First-principles data

Formula	System	Theory	Remark	Arrhenius activation energy of the reaction from the adsorbed state at 400 °C [eV]	log10 of the first-order rate constant for reaction of the adsorbed species, in s⁻¹, at 400 °C
pristine Mo(110)	reaction MoO2Br2 → MoO2Br* + Br* at a full inhibitor layer of bis(dimethylamino)dimethylsilane (bound by SiMe2(NMe2)2 → SiC6H17N2* + ½ H2; 2.0 per nm²), 1.54 nm² cell, gas at 10 Pa	transition-state theory on rev-vdW-DF2//r²SCAN+rVV10	not checked against measurements; from a constrained structure, not a true saddle; the adsorbed precursor is ionized, so this holds only at about one per cell; the inhibitors move aside, over an unknown barrier; the rate leaves out the wait in a deeper state, so may be far too fast; the top may be a constrained point on the way into the layer; with estimated vibrations	0.37	9.6